Computed values

compound	case	method	remark	result
amorphous oxide of In and Ga in the atomic ratio 1:5	O atom (neighbours Ga at 1.81 Å (which has 4 O), Ga at 1.84 Å (4 O), Ga at 2.06 Å (6 O)), defect-free, quenched sample 3, 1 eV broadening, energy scale calibrated to ZnO's measured peak	LAK with a full core hole on r2SCAN geometries	not checked against measurements; a learned potential made the glass	O K-edge XANES peak height (absolute cross section, peak 1 of 2) 1.20 Mb; peak absorption cross section at the oxygen K edge (2nd peak out of 2) 0.78 Mb
amorphous oxide of In and Zn in the atomic ratio 1:5	O atom (neighbours Zn at 2.07 Å (which has 4 O), In at 2.11 Å (4 O), In at 2.12 Å (4 O), Zn at 2.23 Å (4 O); 2.32 Å from the defect) at an O vacancy (charge +2; the missing O was bonded to 3 In and 1 Zn; nearest metals In at 2.3 Å, In at 2.4 Å, In at 2.7 Å, Zn at 2.8 Å and Zn at 3.2 Å), 1 eV broadening, energy scale calibrated to ZnO's measured peak	LAK with a full core hole on r2SCAN geometries	not checked against measurements; a learned potential made the glass	O K-edge XANES peak height (absolute cross section, peak 1 of 4) 0.88 Mb; peak absorption cross section at the oxygen K edge (2nd peak out of 4) 0.95 Mb; maximum cross-section of the 3rd of 4 peaks in the O K-edge absorption spectrum 0.42 Mb; O K-edge XAS peak cross-section (peak 4 of 4) 0.40 Mb
amorphous oxide of In and Ga in the atomic ratio 2:1	O atom (neighbours Ga at 1.83 Å (which has 5 O), In at 2.03 Å (5 O), In at 2.14 Å (5 O)), defect-free, quenched sample 4, 1 eV broadening, energy scale calibrated to ZnO's measured peak	LAK with a full core hole on r2SCAN geometries	not checked against measurements; a learned potential made the glass	O K-edge XANES peak height (absolute cross section, peak 1 of 4) 0.82 Mb; peak absorption cross section at the oxygen K edge (2nd peak out of 4) 0.90 Mb; maximum cross-section of the 3rd of 4 peaks in the O K-edge absorption spectrum 0.72 Mb; O K-edge XAS peak cross-section (peak 4 of 4) 0.35 Mb
amorphous oxide of Ga and Zn in the atomic ratio 2:1	O atom (of a hydroxyl; neighbours Ga at 1.92 Å (which has 4 O), Zn at 2.01 Å (4 O), Zn at 2.18 Å (4 O); H at 0.985 Å; 0.98 Å from the defect) at interstitial H (charge +1; as a hydroxyl; nearest metals Ga at 2.4 Å, Zn at 2.5 Å, Ga at 2.7 Å, Ga at 2.8 Å and Zn at 2.8 Å), 1 eV broadening, energy scale calibrated to ZnO's measured peak	r2SCAN with a full core hole	not checked against measurements; a learned potential made the glass	X-ray absorption cross section at the single peak of the oxygen K edge 1.72 Mb
amorphous In-Ga oxide (In:Ga = 1:1)	O atom (neighbours Ga at 1.84 Å (which has 4 O), Ga at 1.87 Å (5 O), Ga at 2.01 Å (5 O)), defect-free, quenched sample 5, 1 eV broadening, energy scale calibrated to ZnO's measured peak	r2SCAN with a full core hole	not checked against measurements; a learned potential made the glass	O K-edge XANES peak height (absolute cross section, peak 1 of 4) 1.37 Mb; peak absorption cross section at the oxygen K edge (2nd peak out of 4) 0.75 Mb; maximum cross-section of the 3rd of 4 peaks in the O K-edge absorption spectrum 0.59 Mb; O K-edge XAS peak cross-section (peak 4 of 4) 0.42 Mb
amorphous InGaZnO_x (In/Ga/Zn molar ratio 1/1/2)	O atom (neighbours Zn at 1.87 Å (which has 3 O), Zn at 1.96 Å (4 O), Zn at 1.97 Å (5 O), In at 2.26 Å (5 O); 2.96 Å from the defect) at an O vacancy (charge +2; the missing O was bonded to 1 Ga and 2 Zn; nearest metals Zn at 2.4 Å, Zn at 2.5 Å, Ga at 3.0 Å, Zn at 3.1 Å and Ga at 3.3 Å), 1 eV broadening, energy scale calibrated to ZnO's measured peak	r2SCAN with half a core hole	not checked against measurements; a learned potential made the glass	O K-edge XANES peak height (absolute cross section, peak 1 of 4) 1.04 Mb; peak absorption cross section at the oxygen K edge (2nd peak out of 4) 0.60 Mb; maximum cross-section of the 3rd of 4 peaks in the O K-edge absorption spectrum 0.72 Mb; O K-edge XAS peak cross-section (peak 4 of 4) 0.52 Mb
amorphous Ga-Zn oxide (Ga:Zn = 1:5)	O atom (neighbours Zn at 1.93 Å (which has 4 O), Zn at 1.94 Å (4 O), Zn at 1.95 Å (4 O), Zn at 1.97 Å (4 O)), defect-free, quenched sample 7, 1 eV broadening, energy scale calibrated to ZnO's measured peak	r2SCAN with a full core hole	not checked against measurements; a learned potential made the glass	X-ray absorption cross section at the single peak of the oxygen K edge 1.33 Mb
amorphous InGaZnO4 cooled from the melt at 270 K/ps	mean spectrum of 8 random O atoms, defect-free, quenched sample 7, 1 eV broadening, energy scale calibrated to ZnO's measured peak	r2SCAN with half a core hole	not checked against measurements; a learned potential made the glass	O K-edge XANES peak height (absolute cross section, peak 1 of 2) 0.96 Mb; peak absorption cross section at the oxygen K edge (2nd peak out of 2) 0.93 Mb
amorphous InGaZnO_x (In/Ga/Zn molar ratio 2/1/3)	O atom (of a hydroxyl; neighbours Zn at 1.89 Å (which has 4 O), Zn at 2.04 Å (5 O), In at 2.30 Å (6 O); H at 0.970 Å; 0.97 Å from the defect) at interstitial H (charge +1; as a hydroxyl; nearest metals Zn at 2.3 Å, Zn at 2.4 Å, Ga at 2.5 Å, In at 2.9 Å and In at 2.9 Å), 1 eV broadening, energy scale calibrated to ZnO's measured peak	r2SCAN with half a core hole	not checked against measurements; a learned potential made the glass	O K-edge XANES peak height (absolute cross section, peak 1 of 4) 1.10 Mb; peak absorption cross section at the oxygen K edge (2nd peak out of 4) 1.05 Mb; maximum cross-section of the 3rd of 4 peaks in the O K-edge absorption spectrum 0.84 Mb; O K-edge XAS peak cross-section (peak 4 of 4) 0.59 Mb
amorphous oxide of In and Zn in the atomic ratio 2:1	O atom (neighbours In at 2.07 Å (which has 5 O), In at 2.10 Å (5 O), In at 2.13 Å (5 O); 2.63 Å from the defect) at an O vacancy (charge 0; the missing O was bonded to 3 In and 1 Zn; nearest metals In at 1.6 Å, In at 2.1 Å, In at 2.4 Å, Zn at 2.7 Å and In at 3.7 Å), 1 eV broadening, energy scale calibrated to ZnO's measured peak	LAK with a full core hole on r2SCAN geometries	not checked against measurements; a learned potential made the glass; it may ionize in a larger cell	O K-edge XANES peak height (absolute cross section, peak 1 of 3) 0.97 Mb; peak absorption cross section at the oxygen K edge (2nd peak out of 3) 0.65 Mb; maximum cross-section of the 3rd of 3 peaks in the O K-edge absorption spectrum 0.41 Mb
amorphous Ga-Zn oxide (Ga:Zn = 1:1)	O atom (neighbours Ga at 1.83 Å (which has 4 O), Ga at 1.94 Å (5 O), Ga at 2.00 Å (5 O)), defect-free, quenched sample 1, 1 eV broadening, energy scale calibrated to ZnO's measured peak	r2SCAN with half a core hole	not checked against measurements; a learned potential made the glass	O K-edge XANES peak height (absolute cross section, peak 1 of 4) 1.46 Mb; peak absorption cross section at the oxygen K edge (2nd peak out of 4) 0.61 Mb; maximum cross-section of the 3rd of 4 peaks in the O K-edge absorption spectrum 0.96 Mb; O K-edge XAS peak cross-section (peak 4 of 4) 0.56 Mb
amorphous-phase Ga2O3	O atom (neighbours Ga at 1.80 Å (which has 4 O), Ga at 1.96 Å (5 O), Ga at 1.98 Å (5 O)), defect-free, quenched sample 7, rearranged to a lower form, 1 eV broadening, energy scale calibrated to ZnO's measured peak	r2SCAN with a full core hole	not checked against measurements; a learned potential made the glass	O K-edge XANES peak height (absolute cross section, peak 1 of 2) 1.44 Mb; peak absorption cross section at the oxygen K edge (2nd peak out of 2) 0.61 Mb